Computed values

[DFT-PBE] CdHgZn2S4 (P3m1) (remark: doubtful): mean electronic relative permittivity = 7.029, long-wavelength refractive index (mean over directions) = 2.651